Calculated properties

Within r2SCAN, Mg6W in Fm-3m, No. 225 is found to have an electronic DOS in a window of about ±0.2 eV centered on the Fermi energy of 1.117 states/eV per atom, a shear modulus (VRH average) of 28.90 GPa, a Young's modulus (Voigt–Reuss–Hill average) of 74.23 GPa, a second-order elastic constant C11 of 79.29 GPa, a second-order elastic constant C12 of 46.37 GPa and a second-order elastic constant C44 of 42.12 GPa. Within r2SCAN, Al4NbTa2W2 in C2/m, No. 12 is found to have an electronic DOS in a window of about ±0.2 eV centered on the Fermi energy of 0.445 states/eV per atom. Within AM05, CoGaRuV in P4mm, No. 99 is found to have an electronic DOS in a window of about ±0.2 eV centered on the Fermi energy of 0.961 states/eV per atom, a mean magnitude of the group velocity on the Fermi surface of 1.555 10⁵ m/s, a spin polarization near the Fermi level of 32.15 % and a largest single-site spin moment (m_max) of 0.601 μB. BaSrRu2O6 in Imm2 (+0.75% uniaxial strain along [001]) was studied in r2SCAN, where its electronic DOS in a window of about ±0.2 eV centered on the Fermi energy equals 0.250 states/eV per atom, its spin polarization near the Fermi level equals -82.96 %, its largest single-site spin moment (m_max) equals 1.410 μB, its strain energy per atom equals 0.433 meV/atom and its stress along the uniaxial loading direction (positive for tension) equals 1.666 GPa. B2SeSn4Te in P-6m2, No. 187 (with the lattice vectors of Sn4C2TeSe) was studied in r2SCAN, where its electronic DOS in a window of about ±0.2 eV centered on the Fermi energy equals 0.323 states/eV per atom. Within LDA, Sr2Rh2Pt in Immm is found to have an electronic DOS in a window of about ±0.2 eV centered on the Fermi energy of 0.780 states/eV per atom. Within optB88-vdW, BiCrSb in C2/m, No. 12 is found to have an electronic DOS in a window of about ±0.2 eV centered on the Fermi energy of 0.658 states/eV per atom. Within N12, Bi2PS in R-3m, No. 166 (remark: doubtful) is found to have an electronic DOS in a window of about ±0.2 eV centered on the Fermi energy of 0.364 states/eV per atom. Re2SSeTe2 in R3m, No. 160 was studied in r2SCAN+rVV10, where its electronic DOS in a window of about ±0.2 eV centered on the Fermi energy equals 0.537 states/eV per atom, its spin polarization near the Fermi level equals 69.40 %, its shear modulus (VRH average) equals 19.33 GPa, its Young's modulus (Voigt–Reuss–Hill average) equals 51.11 GPa, its second-order elastic constant C11 equals 100.8 GPa and its second-order elastic constant C12 equals 58.80 GPa. Within r2SCAN, GePd5Sn in P4/mmm, No. 123 is found to have an electronic DOS in a window of about ±0.2 eV centered on the Fermi energy of 0.168 states/eV per atom. As3Ga4N in Pmm2, No. 25 was studied in PBEsol, where its electronic DOS in a window of about ±0.2 eV centered on the Fermi energy equals 0.039 states/eV per atom. AlC2RuZr4 in P-6m2, No. 187 (4 GPa) was studied in vdW-DF2, where its electronic DOS in a window of about ±0.2 eV centered on the Fermi energy equals 0.622 states/eV per atom. CuPt3Sn4Sr2 in P-4m2, No. 115 was studied in r2SCAN+rVV10, where its electronic DOS in a window of about ±0.2 eV centered on the Fermi energy equals 0.408 states/eV per atom. HgTa3 in Pm-3n, No. 223 was studied in r2SCAN (remark: doubtful), where its electronic DOS in a window of about ±0.2 eV centered on the Fermi energy equals 1.546 states/eV per atom. Within r2SCAN, Ga3SnSr2Zn4 in P-4m2, No. 115 (6 GPa) is found to have an electronic DOS in a window of about ±0.2 eV centered on the Fermi energy of 0.299 states/eV per atom. Within MGGAC, Pd in Fm-3m is found to have an electronic DOS in a window of about ±0.2 eV centered on the Fermi energy of 2.109 states/eV per atom and a mean magnitude of the group velocity on the Fermi surface of 2.898 10⁵ m/s. Al2AsIn3N4 in Imm2, No. 44 (ε_biax = +0.8% in the (001) plane) was studied in WC, where its electronic DOS in a window of about ±0.2 eV centered on the Fermi energy equals 0.084 states/eV per atom. Within r2SCAN, GePdU in P-62m, No. 189 is found to have an electronic DOS in a window of about ±0.2 eV centered on the Fermi energy of 0.949 states/eV per atom, a spin polarization near the Fermi level of 71.49 % and a largest single-site spin moment (m_max) of 2.471 μB. HfS2Se2Ta in C2/m, No. 12 (ε_biax = -0.75% in the (100) plane) was studied in HSE06+D3(BJ), where its electronic DOS in a window of about ±0.2 eV centered on the Fermi energy equals 0.254 states/eV per atom. Cu3S4Zn in P-43m, No. 215 was studied in vdW-DF3-opt1, where its electronic DOS in a window of about ±0.2 eV centered on the Fermi energy equals 0.649 states/eV per atom. Ce4Pt3Au in Pmm2 was studied in HSE06, where its electronic DOS in a window of about ±0.2 eV centered on the Fermi energy equals 0.602 states/eV per atom, its spin polarization near the Fermi level equals -2.23 % and its largest single-site spin moment (m_max) equals 0.996 μB. Within PBEsol, Ni3Pd3Pt2 in R3m, No. 160 (16 GPa) is found to have an electronic DOS in a window of about ±0.2 eV centered on the Fermi energy of 1.518 states/eV per atom, a spin polarization near the Fermi level of -49.08 % and a largest single-site spin moment (m_max) of 0.788 μB. CsHg2P in I41/amd, No. 141 was studied in rSCAN, where its electronic DOS in a window of about ±0.2 eV centered on the Fermi energy equals 0.585 states/eV per atom. discandium carbide in P-3m1, No. 164 was studied in HSE06, where its electronic DOS in a window of about ±0.2 eV centered on the Fermi energy equals 0.498 states/eV per atom and its mean magnitude of the group velocity on the Fermi surface equals 3.117 10⁵ m/s. Al3Ga in Pm-3m, No. 221 was studied in vdW-DF3-opt1 (remark: doubtful), where its electronic DOS in a window of about ±0.2 eV centered on the Fermi energy equals 0.394 states/eV per atom. Br5Rb2V in I4mm, No. 107 (under uniaxial strain of -0.8% in the [001] direction) was studied in mBEEF (remark: doubtful: the average over energy may be far from the value at the Fermi level itself, and can even change the other way), where its electronic DOS in a window of about ±0.2 eV centered on the Fermi energy equals 0.697 states/eV per atom. Ni2TiZr in C2/m, No. 12 (5 GPa) was studied in v2-sregTM, where its electronic DOS in a window of about ±0.2 eV centered on the Fermi energy equals 0.610 states/eV per atom. Within optB88-vdW, V3Re2Al in P4/mmm is found to have an electronic DOS in a window of about ±0.2 eV centered on the Fermi energy of 0.865 states/eV per atom, a spin polarization near the Fermi level of 29.92 % and a largest single-site spin moment (m_max) of 0.635 μB. Within LDA, Ba2O6RuZn in Fm-3m, No. 225 (remark: not the ground state) is found to have an electronic DOS in a window of about ±0.2 eV centered on the Fermi energy of 0.576 states/eV per atom, a spin polarization near the Fermi level of 68.05 % and a largest single-site spin moment (m_max) of 1.084 μB. Mn2Te6Ti in C2/m, No. 12 ([010]–[001] shear strain: +1.5%) was studied in r2SCAN+rVV10, where its electronic DOS in a window of about ±0.2 eV centered on the Fermi energy equals 0.503 states/eV per atom, its spin polarization near the Fermi level equals 42.88 % and its largest single-site spin moment (m_max) equals 3.398 μB. AsC2Mn4Ni in P-6m2, No. 187 (ε_biax = -0.8% in the (11-20) plane) was studied in HISS, where its electronic DOS in a window of about ±0.2 eV centered on the Fermi energy equals 0.377 states/eV per atom, its spin polarization near the Fermi level equals -19.81 % and its largest single-site spin moment (m_max) equals 2.989 μB. ReS3Se3Ti2 in Cm, No. 8 (with the lattice vectors of Hf2ReS3Se3) was studied in r2SCAN+SOC, where its electronic DOS in a window of about ±0.2 eV centered on the Fermi energy equals 0.249 states/eV per atom.